Simulation summary

When Sn2SSe in Pmn21 is calculated with rVV10, the highest zone-centre vibration of the computed cell is 241.9 cm⁻¹.

We ran HSE06 on Ga$_{4}$PAs$_{2}$Sb in R3m and found that its formation energy is -0.38 eV per atom.